Calculated properties

| formula | system | method | remark | result |
|---|---|---|---|---|
| HCl-mediated In–N bond scission in the InN model cluster InF2(H2O)-NHIn(OH)2(H2O) in water | pathway with the new ligand coordinating to the metal first, 3 additional explicit waters, preformed etchant complex at 1 mol/L | LC-ωPBE-D3(BJ)/SMD//B3LYP-D4 | this method missed its lab check; includes the metal's uptake of water; the metal may hold too few waters; forms with a further bridge, which can be much lower, were left out | ΔG(separated reactants → reactant complex) at 25 °C -90.6 kJ mol⁻¹; activation free energy from the separated reactants to the first transition state (In–Cl bond formation) at 25 °C -64.3 kJ mol⁻¹; Gibbs free energy change from the separated reactants to the bond-intact intermediate bearing a new non-water ligand on the metal center at 25 °C -114.1 kJ mol⁻¹; ΔG‡ of the second TS (In–N scission with H transfer, 25 °C) measured from the separated reactants -37.6 kJ mol⁻¹; Gibbs free energy of the product complex relative to the separated reactants at 25 °C -116.5 kJ mol⁻¹ |
| H3PO4-mediated Ga–P bond scission in the GaP model cluster Ga(OH)2(H2O)-PH2 in water | 6 additional explicit waters, etchant concentration 1 mol/L, via initial coordination of the entering group to the metal | PBE0-D3(BJ)/SMD//B3LYP-D4 | this method missed its lab check; includes the metal's uptake of water; the metal may hold too few waters | ΔG(separated reactants → reactant complex) at 25 °C -30.3 kJ mol⁻¹; activation free energy from the separated reactants to the first transition state (Ga–O bond formation) at 25 °C 3.3 kJ mol⁻¹; relative free energy ΔG of IM1 at 25 °C (bond still intact, new ligand other than water at the metal centre, separated reactants taken as zero) -36.1 kJ mol⁻¹; relative free energy of the second transition structure (H transfer) at 25 °C, with the sum of the isolated reactants set to zero 19.7 kJ mol⁻¹; Gibbs energy of the 2nd intermediate with respect to the infinitely separated reactants at 25 °C (bond retained, new group other than water coordinated to the metal) -13.8 kJ mol⁻¹; Gibbs free energy of the product complex relative to the separated reactants at 25 °C -24.7 kJ mol⁻¹ |